[r2SCAN on HSE06 geometries] baddeleyite-type HfO₂, hafnium-site aluminum neighboring hafnium-site yttrium, charge -1, spin 1/2, about C1 symmetry, nucleus: Hf with 7 O at 2.07 to 2.21 Å, 3.17 Å from the atom with the most spin (remark: this charge is never the stable one): N↑ − N↓ in the atom's Voronoi cell = -0.005 electrons